DFT results

With ωB97M-V/SMD//B3LYP-D4, we obtain for the Si-O bond-breaking step in wet etching of Ti silicate by aqueous HF (cluster model Si(OH)3-OTi(OH)3) (plus 3 explicit H2O, etchant conc. 1 M, proceeding associatively) (remark: this method missed its lab check; includes the metal's uptake of water; the metal may hold too few waters; forms with a further bridge, which can be much lower, were left out) an E_elec(RC) rel. to isolated reactants of -57.6 kJ/mol, an electronic energy of TS1 (Si–F bond formation) relative to the isolated reactants of -23.8 kJ/mol, a first-intermediate (adduct) electronic energy relative to the free reactants of -52.2 kJ/mol, an electronic energy change from the isolated reactants to transition state 2 (hydrogen transfer) of -21.4 kJ/mol, an electronic energy of the addition intermediate Int2 relative to the separated-reactant asymptote of -34.8 kJ/mol and a third-step (Si–O bond scission) transition-state electronic energy relative to the reactants at infinite separation of -28.9 kJ/mol.
Calculations on substitutional Mo on the Si site 3.5 Å below the Ni-terminated δ-Ni2Si(100) surface (lattice parameters b < a < c) with BEEF-vdW on rescaled rev-vdW-DF2 geometries (remark: the same calculation in rev-vdW-DF2 missed its lab check on pure metals; the clean slab may be magnetic; metastable, as a structure with a displaced host atom lies lower) yield a substitutional energy of Mo at the Si site (μ_Mo and μ_Si from the pure solids) of 2.75 eV.
Calculations on aqueous [NbO(C3H2O4)(OH)(H2O)2] (distorted octahedral, singlet, ligand bound by 2 carboxyl O; ligand, in any protonation state: malonate) with ωB97M-V/SMD//B3LYP-D4 with no outer waters yield an orbital energy of the HOMO of -10.313 eV, an energy of the lowest unoccupied molecular orbital (which may be diffuse) of 0.256 eV, a continuum-model energy of solvation of -202.0 kJ/mol and a molecular electric dipole moment of 14.88 D.
With scalar-relativistic CCSD(T), we obtain for a two-atom system of uncharged C and Mn in free space (lowest electronic state obtained, classical binary collision, repulsive part of the potential only, energy in the centre-of-mass frame) (remark: not checked against measurements) a cross section for momentum transfer at an energy of 100 eV of 1.82 Å², a cross section for momentum transfer at an energy of 300 eV of 1.07 Å², a cross section for momentum transfer at an energy of 1000 eV of 0.486 Å² and a cross section for momentum transfer at an energy of 3000 eV of 0.197 Å².
Calculations on the point defect Cu_Si in sinoite (Si2N2O) (lowest-energy structure taken separately for each charge) with hybrid DFT (HSE06) (remark: not checked against measurements) yield a relaxation volume for q = -3, E_F at the VBM of 16.9 Å^3, a defect relaxation volume in charge state -3 at E_F = E_CBM of -10.9 Å^3, a slope of defect formation energy vs. (001) biaxial tensile strain, charge state -3, Fermi level at VBM of -255 meV/% and a rate of change of formation energy with axial tensile strain, stress applied along [100] only, charge -3, electron chemical potential at the valence band maximum of -138 meV/%.
With harmonic transition-state theory on RPBE//rev-vdW-DF2, we obtain for the C2H2* + O* → CHC* + OH* step on the (10-15) surface of Ru a lg(k_f/s⁻¹) at 200 °C, site-normalised, unit coverages of -3.8, a lg(k_f/s⁻¹) at 300 °C, site-normalised, unit coverages of -0.9, a lg(k_f/s⁻¹) at 400 °C, site-normalised, unit coverages of 1.2 and a log10 k_b (s⁻¹ per site, unit coverages) at 300 °C of -3.0.
Calculations on an O atom (neighbours Ga at 1.81 Å (which has 3 O), Ga at 2.07 Å (5 O), In at 2.29 Å (6 O); 2.25 Å from the defect) at an O vacancy (charge +1; the missing O was bonded to 3 Ga; nearest metals Ga at 1.2 Å, Ga at 1.8 Å, Ga at 3.3 Å, Ga at 3.6 Å and Ga at 3.6 Å) in a-InGaO (In:Ga = 1:5) with HSE06 on r2SCAN geometries (remark: a learned potential made the glass; this form is never the stable one in HSE06) yield a s contribution to the local spin moment in the PAW sphere of 0.004 electrons and a p-orbital spin population in the atom's PAW sphere of 0.045 electrons.
With ωB97X-D3(BJ), we obtain for gaseous AlF3(NCMe) (name: (acetonitrile)trifluoroaluminium) a net Hirshfeld charge on the Al atom of 0.62 e, a Hirshfeld partial charge on each fluorine atom of -0.32 e and a Hirshfeld charge on the acetonitrile ligand of 0.35 e.
With DFT (LDA), we obtain for P21/c HfO2 with 6.25% of the cations replaced by Al, charge-balanced by O vacancies at 1.56% site concentration (zero external stress, random alloy modelled by one Hf30Al2O63 SQS) (remark: not checked against measurements) an energy difference from the polar Pca2_1 phase, E − E(Pca2_1) of -46.0 meV per formula unit.
Calculations on one He atom in organosilicate glass (SiCOH) with CH3/Si = 1/3 (Si30C10O55H30 model) (most favorable site in one cell, center to nearest glass atom 2.87 Å before insertion, shortest contact after insertion 2.88 Å for He–H) with r2SCAN on r2SCAN+rVV10 geometries (remark: not checked against measurements; the glass is a bond-switching model) yield an insertion energy (from the gas phase, negative when bound) of 0.00 eV.
With HSE06-D3(BJ)//r2SCAN+rVV10, we obtain for the reaction SiH2Cl2(g) → SiHCl2* + H* (dissociative adsorption; SiHCl2 goes to the P atom and H to the Ge atom) at the two atoms of one dimer (bare Ge and bare P) on clean Ge(001)-2×1 (2.56 nm² cell) (remark: not checked against measurements; its electronic state is in doubt) an E_ads of the unreacted molecule (negative = bound) of -0.69 eV and an energy of the product relative to the separated reactants of -1.75 eV.
Calculations on a two-atom system of uncharged Al and V in free space (lowest electronic state found, head-on collision, vs. center-of-mass energy) with scalar-relativistic PBE0 (remark: not checked against measurements) yield an apsis of the collision at 1 eV of 1.859 angstrom, an apsis of the collision at 3 eV of 1.714 angstrom, an apsis of the collision at 10 eV of 1.445 angstrom, an apsis of the collision at 30 eV of 1.179 angstrom, an apsis of the collision at 100 eV of 0.913 angstrom and an apsis of the collision at 300 eV of 0.652 angstrom.